Simulation summary

* amorphous InGaZnO4, In atom (bonded to 5 O and 1 H; to 6 O without the defect; 1.83 Å from the defect) at an O vacancy holding one H (charge -1; as H on metal; the missing O was bonded to 3 In and 1 Zn; nearest metals In at 2.1 Å, In at 2.1 Å, In at 2.4 Å, Zn at 2.4 Å and Zn at 3.0 Å): LAK on r2SCAN geometries (remark: such values missed their lab check, which had only other elements; a learned potential made the glass; it may ionize in a larger cell; metals trap two of the electrons, and in HSE06 such forms are almost never as stable as charge +1) ¹¹⁵In NMR quadrupolar coupling parameter C_Q -281 MHz
* amorphous 2:1:2 indium-gallium-zinc oxide, In atom (bonded to 5 O at 2.05 to 2.39 Å), defect-free, quenched sample 6: r²SCAN (remark: such values missed their lab check, which had only other elements; a learned potential made the glass) ¹¹⁵In NMR quadrupolar coupling parameter C_Q 255 MHz, quadrupole asymmetry parameter η 0.76
* amorphous In-Ga-Zn oxide (In:Ga:Zn = 3:1:1), In atom (bonded to 6 O; 3.04 Å from the defect) at interstitial H (charge -1; as a hydroxyl; nearest metals In at 2.6 Å, Zn at 2.8 Å, In at 2.8 Å, In at 2.9 Å and In at 3.0 Å): r²SCAN (remark: such values missed their lab check, which had only other elements; a learned potential made the glass; it may ionize in a larger cell; metals trap two of the electrons, and in HSE06 such forms are almost never as stable as charge +1; includes a lasting rearrangement of the glass; the sign means little, as η is near 1) ¹¹⁵In NMR quadrupolar coupling parameter C_Q -130 MHz, quadrupole asymmetry parameter η 0.92
* amorphous InGaO_x (In/Ga = 2/1), In atom (bonded to 5 O at 2.06 to 2.25 Å), defect-free, quenched sample 6: r²SCAN (remark: such values missed their lab check, which had only other elements; a learned potential made the glass) ¹¹⁵In NMR quadrupolar coupling parameter C_Q 174 MHz, quadrupole asymmetry parameter η 0.84
* amorphous InZnO_x (In/Zn = 5/1), In atom (bonded to 5 O at 2.07 to 2.20 Å), defect-free, quenched sample 4: r²SCAN (remark: such values missed their lab check, which had only other elements; a learned potential made the glass) ¹¹⁵In NMR quadrupolar coupling parameter C_Q -131 MHz, quadrupole asymmetry parameter η 0.30
* amorphous InGaO_x (In/Ga = 3/1), In atom (bonded to 6 O; 2.55 Å from the defect) at interstitial H (charge -1; as a hydroxyl; nearest metals In at 2.5 Å, In at 2.5 Å, In at 2.8 Å, In at 3.0 Å and In at 3.3 Å): LAK on r2SCAN geometries (remark: such values missed their lab check, which had only other elements; a learned potential made the glass; it may ionize in a larger cell; metals trap two of the electrons, and in HSE06 such forms are almost never as stable as charge +1; includes a lasting rearrangement of the glass; the sign means little, as η is near 1) ¹¹⁵In NMR quadrupolar coupling parameter C_Q -189 MHz
* amorphous 2:3:1 indium-gallium-zinc oxide, In atom (bonded to 6 O at 2.05 to 2.38 Å), defect-free, quenched sample 5: HSE06 on r2SCAN geometries (remark: such values missed their lab check, which had only other elements; a learned potential made the glass) ¹¹⁵In NMR quadrupolar coupling parameter C_Q 170 MHz
* amorphous In2O3, In atom (bonded to 5 O; to 6 O without the defect; 3.04 Å from the defect) at interstitial H (charge +1; as a hydroxyl; nearest metals In at 2.5 Å, In at 2.6 Å, In at 2.7 Å, In at 2.8 Å and In at 3.0 Å): HSE06 on r2SCAN geometries (remark: such values missed their lab check, which had only other elements; a learned potential made the glass) ¹¹⁵In NMR quadrupolar coupling parameter C_Q -131 MHz
* amorphous InGaO_x (In/Ga = 1/1), In atom (bonded to 6 O; 2.91 Å from the defect) at interstitial H (charge +1; as a hydroxyl; nearest metals Ga at 2.5 Å, In at 2.6 Å, In at 2.9 Å, Ga at 3.1 Å and Ga at 3.2 Å): HSE06 on r2SCAN geometries (remark: such values missed their lab check, which had only other elements; a learned potential made the glass) ¹¹⁵In NMR quadrupolar coupling parameter C_Q -262 MHz
* amorphous 4:1:1 indium-gallium-zinc oxide, In atom (bonded to 6 O; 2.85 Å from the defect) at interstitial H (charge -1; as a hydroxyl; nearest metals Ga at 2.4 Å, In at 2.7 Å, In at 2.7 Å, In at 2.9 Å and In at 3.1 Å): HSE06 on r2SCAN geometries (remark: such values missed their lab check, which had only other elements; a learned potential made the glass; metals trap two of the electrons, and in HSE06 such forms are almost never as stable as charge +1; includes a lasting rearrangement of the glass) ¹¹⁵In NMR quadrupolar coupling parameter C_Q -300 MHz
* amorphous 10:1:1 indium-gallium-zinc oxide, In atom (bonded to 5 O at 2.03 to 2.42 Å), defect-free, quenched sample 6: HSE06 on r2SCAN geometries (remark: such values missed their lab check, which had only other elements; a learned potential made the glass) ¹¹⁵In NMR quadrupolar coupling parameter C_Q -349 MHz
* amorphous InZnO_x (In/Zn = 1/1), In atom (bonded to 6 O; 3.24 Å from the defect) at interstitial H (charge -1; as H on metal; nearest metals Zn at 1.6 Å, In at 1.9 Å, Zn at 2.2 Å, In at 3.2 Å and In at 3.2 Å): LAK on r2SCAN geometries (remark: such values missed their lab check, which had only other elements; a learned potential made the glass; usually not the lowest form at this charge) ¹¹⁵In NMR quadrupolar coupling parameter C_Q 171 MHz